DFT results

Crystal & Symmetry & Case & Functional & Remark & Result \\
\hline
HgZn3S2Se2 & Pm & +3% uniaxial strain along [100] & Stillinger-Weber (force field) & - & lowest optical phonon frequency at Γ (imaginary shown as negative) 66.90 1/cm \\
CIN & #160 & 3 GPa & HSE12 & - & calculated minimum direct energy gap 5.862 eV \\
MgGeO$_3$ (magnesium metagermanate) & #155 & - & MS0 & doubtful & m$_h$* (harmonic average over directions) 2.469 m₀ \\
CoPS (cobalt phosphosulphide) & #31 & - & DFT-PBEsol & - & lowest optical phonon frequency at Γ (imaginary shown as negative) 197.7 1/cm \\
Ge3Se4O2 & P1 & - & DFT-r2SCAN & - & ε(0) 10.4 \\
Ni$_3$Zn$_2$As & #166 & - & DFT-PBEsol & - & volume 12.4 A^3/atom \\
MgNi$_2$FeN & #123 & - & DFT-HSE06 & - & volume 11.4 A^3/atom \\
InAl4Sb5 & I-4m2 & -2.4% biaxial strain in the (001) plane & DFT (LDA) & - & elastic strain energy 9.240 meV atom⁻¹; direction-averaged in-plane stress σ$_{ip}$ (positive for tension) -2.164 GPa \\
wurtzite-stannite CdCu$_2$SiS$_4$ & - & 7.5 GPa & DFT-PBEsol & - & ε(0) 9.8 \\
AlAuS$_2$ & #13 & under uniaxial strain of +2.25% in the [001] direction, other dimensions fixed & DFT-HSE06 & - & calculated minimum direct energy gap 2.404 eV; elastic strain energy 3.886 meV atom⁻¹; uniaxial stress σ (positive in tension) 2.866 GPa \\
WBaSe$_4$ & #141 & -1% (001) biaxial strain & DFT-r2SCAN & - & lowest optical phonon frequency at Γ (imaginary shown as negative) -28.81 1/cm \\
Zn$_4$MgSe$_3$Te$_2$ & #160 & -2% (0001) biaxial strain & DFT-HSE06 & - & lowest optical phonon frequency at Γ (imaginary shown as negative) 27.63 1/cm \\
VTa$_4$CN$_4$ & #156 & - & DFT-r2SCAN & - & volume 10.5 A^3/atom \\
In5Ga3N8 & Cm & - & DFT-r2SCAN & - & ΔE$_f$ -0.25 eV atom⁻¹ \\
Ag2AlBS4 & I-4 & - & DFT (LDA) & - & electron effective mass 0.22 m₀ \\
MoTaSnSe6 & P3m1 & - & rVV10 & - & ΔE$_f$ -0.39 eV atom⁻¹ \\